DFT results

| Crystal | Space group | System | Theory | Result |
|---|---|---|---|---|
| BaSbBr | P21/m | - | r²SCAN+rVV10 | DOS-weighted average phonon frequency ωav 93 cm-1; Debye characteristic temperature from the first moment of the phonon spectrum 179 K; max. phononic bandgap width 0 cm-1; vibrational zero-point energy 17.4 meV/atom; cV(298 K) 0.217 J/g·K |
| ZrCuSiAs-type LaZnAsO | P4/nmm | temp. 300 K | r2SCAN meta-GGA | phonon frequency at 50% of cumulative κ_lat (grain size 100 nm) 76 cm-1; phonon frequency at 90% of cumulative κ_lat (grain size 100 nm) 344 cm-1 |